Calculated properties

thermal ALD of Rh on Rh(211) using CpRh(butadiene) followed by O2 and then H2 (doses: 10 Pa for 2 s then 100 Pa for 10 s then 100 Pa for 10 s, with 5 s purges) was studied in a mean-field microkinetic model on optB88-vdW//rev-vdW-DF2 (worse than guessing on published processes) (remark: this model missed its lab check; every site acts as a step edge in the model; the precursor already loosens a ligand as it lands; the model has no sink for the precursor's carbon, so any that stays limits growth; saturation is unsure, as dense layers rebuild the surface; self-limited growth), where its net Rh growth per cycle (200 °C) equals 1.5 atoms/nm², its net Rh growth per cycle (300 °C) equals 3.0 atoms/nm² and its net Rh growth per cycle (400 °C) equals 2.5 atoms/nm².